crystal	symmetry	system	method	remark	result	expt.
Nb<sub>2</sub>Mn<sub>3</sub>Ge	R-3m	-	DFT (LDA)	-	density of states within about 0.4 eV of the Fermi level 1.158 states/eV per atom; spin polarisation near the Fermi level 39.34 %; largest spin moment on one atom 1.008 μB	-
BaFe<sub>2</sub>Al<sub>9</sub>	P6/mmm	manganese-for-iron substitution, x_Mn = 25%	DFT-PBEsol	-	density of states within about 0.4 eV of the Fermi level 0.590 states/eV per atom; spin polarisation near the Fermi level -13.08 %; net spin moment of the cell 1.716 μB; largest spin moment on one atom 0.995 μB	-
CrIr2Zn	P4/mmm	neutral Cr vacancy, 32-atom cell	DFT-HSE06	-	density of states within about 0.4 eV of the Fermi level 0.500 states/eV per atom	-
WCrO<sub>4</sub>	Cmmm	bismuth-for-tungsten substitution, 1 of 4 replaced	DFT-r2SCAN	not the ground state	density of states within about 0.4 eV of the Fermi level 0.076 states/eV per atom; spin polarisation near the Fermi level 84.51 %; net spin moment of the cell 13 μB; largest spin moment on one atom 2.540 μB	-
La<sub>13</sub>Zn<sub>2</sub>	P-1	gallium-for-zinc substitution, 1 of 4 replaced	DFT-PBEsol	-	density of states within about 0.4 eV of the Fermi level 1.366 states/eV per atom	-
La2Ir4AsP3	P-4m2	-	DFT-HSE06	-	density of states within about 0.4 eV of the Fermi level 0.305 states/eV per atom	-
La<sub>2</sub>Au<sub>3</sub>AgAl<sub>4</sub>	P-4m2	neutral gold antisite on the aluminum site (site 2 of 3), 30-site supercell	DFT-r2SCAN	-	density of states within about 0.4 eV of the Fermi level 0.534 states/eV per atom	-
NiTeO	P4/nmm	nitrogen-for-oxygen substitution, x_N = 12.5%	HISS	doubtful: it relaxed to a cell whose proportions differ from the given one's by over 8%	density of states within about 0.4 eV of the Fermi level 0.155 states/eV per atom	-
corundum-type V<sub>2</sub>O<sub>3</sub>	-	-	r2SCAN+rVV10	-	density of states within about 0.4 eV of the Fermi level 0.480 states/eV per atom; spin polarisation near the Fermi level 99.02 %; largest spin moment on one atom 1.657 μB	ordered moment 1.2 μB (for V)
PuRuB<sub>4</sub>	Cmmm	-	HISS	not the ground state	density of states within about 0.4 eV of the Fermi level 0.082 states/eV per atom; spin polarisation near the Fermi level 16.20 %; largest spin moment on one atom 4.466 μB	-
Ti<sub>6</sub>GaSi	P-6m2	neutral titanium monovacancy (site 2 of 2), 24-site supercell	LAK	-	density of states within about 0.4 eV of the Fermi level 0.908 states/eV per atom	-
Ta<sub>2</sub>NbVN<sub>4</sub>	Pmm2	carbon-for-nitrogen substitution (next to 1 Nb, 3 Ta and 2 V), 1 of 16 replaced	DFT-r2SCAN	-	density of states within about 0.4 eV of the Fermi level 0.253 states/eV per atom	-